{"formula": "Nb3SiO6F6", "sg": "Im-3m", "xc": "DFT-r2SCAN", "spin polarisation of the current, negative for the minority spin [%]": 0.00, "lowest plasma frequency of any direction [eV]": 2.69, "highest plasma frequency of any direction [eV]": 2.69, "resistivity times mean free path [10⁻¹⁶ Ω m²]": 27.6, "resistivity times mean free path, along the best axis [10⁻¹⁶ Ω m²]": 27.6, "resistivity times mean free path, along the worst axis [10⁻¹⁶ Ω m²]": 27.6}
{"formula": "Sb2O3F3", "sg": "R32", "xc": "r2SCAN+rVV10", "spin polarisation of the current, negative for the minority spin [%]": 0.00, "root-mean-square Fermi velocity [10⁵ m/s]": 3.60, "lowest plasma frequency of any direction [eV]": 2.24, "resistivity times mean free path [10⁻¹⁶ Ω m²]": 33.7, "resistivity times mean free path, along the best axis [10⁻¹⁶ Ω m²]": 29.5, "resistivity times mean free path, along the worst axis [10⁻¹⁶ Ω m²]": 36.2}
{"formula": "Al5Zn3Ca2", "sg": "Ibam", "xc": "DFT-r2SCAN", "spin polarisation of the current, negative for the minority spin [%]": 0.00, "lowest plasma frequency of any direction [eV]": 3.55, "highest plasma frequency of any direction [eV]": 5.18, "resistivity times mean free path [10⁻¹⁶ Ω m²]": 19.2, "resistivity times mean free path, along the best axis [10⁻¹⁶ Ω m²]": 16.1, "resistivity times mean free path, along the worst axis [10⁻¹⁶ Ω m²]": 26.9}
{"formula": "YTe3", "sg": "I41/amd", "xc": "r2SCAN+rVV10", "spin polarisation of the current, negative for the minority spin [%]": 0.00, "root-mean-square Fermi velocity [10⁵ m/s]": 14.86, "lowest plasma frequency of any direction [eV]": 0.54, "resistivity times mean free path [10⁻¹⁶ Ω m²]": 20.7, "resistivity times mean free path, along the best axis [10⁻¹⁶ Ω m²]": 13.8, "plasma frequency along a [eV]": 7.33}
{"formula": "Hg2ScCa", "sg": "Fm-3m", "xc": "DFT-r2SCAN", "spin polarisation of the current, negative for the minority spin [%]": 0.00, "lowest plasma frequency of any direction [eV]": 5.33, "highest plasma frequency of any direction [eV]": 5.33, "resistivity times mean free path [10⁻¹⁶ Ω m²]": 12.5, "resistivity times mean free path, along the best axis [10⁻¹⁶ Ω m²]": 12.5, "resistivity times mean free path, along the worst axis [10⁻¹⁶ Ω m²]": 12.5}
{"formula": "Fe4YP12", "sg": "Im-3", "xc": "DFT-r2SCAN", "spin polarisation of the current, negative for the minority spin [%]": 0.00, "lowest plasma frequency of any direction [eV]": 1.60, "highest plasma frequency of any direction [eV]": 1.60, "resistivity times mean free path [10⁻¹⁶ Ω m²]": 38.7, "resistivity times mean free path, along the best axis [10⁻¹⁶ Ω m²]": 38.7, "resistivity times mean free path, along the worst axis [10⁻¹⁶ Ω m²]": 38.7}
{"formula": "BeRe2B2", "sg": "P4/mbm", "xc": "DFT-r2SCAN", "spin polarisation of the current, negative for the minority spin [%]": 0.00, "lowest plasma frequency of any direction [eV]": 2.75, "highest plasma frequency of any direction [eV]": 4.07, "resistivity times mean free path [10⁻¹⁶ Ω m²]": 26.2, "resistivity times mean free path, along the best axis [10⁻¹⁶ Ω m²]": 17.1, "resistivity times mean free path, along the worst axis [10⁻¹⁶ Ω m²]": 35.6}
{"formula": "Hf2B3", "sg": "Cmcm", "xc": "r2SCAN+rVV10", "spin polarisation of the current, negative for the minority spin [%]": 0.00, "root-mean-square Fermi velocity [10⁵ m/s]": 6.03, "lowest plasma frequency of any direction [eV]": 3.81, "resistivity times mean free path [10⁻¹⁶ Ω m²]": 16.8, "resistivity times mean free path, along the best axis [10⁻¹⁶ Ω m²]": 11.6, "resistivity times mean free path, along the worst axis [10⁻¹⁶ Ω m²]": 22.5}